Simulation summary

compound  space group  case  method  C$_{Q}$(²⁵Mg) [MHz]  net spin within the atom's Voronoi cell [electrons]
MgO  No. 225  O self-interstitial, charge +1, spin 1/2, about C2h symmetry, nucleus: Mg with 6 O at 1.94 to 2.17 Å, 1.95 Å from the atom with the most spin, mean of 4 alike  PBEsol on HSE06 geometries  -8.72  -0.001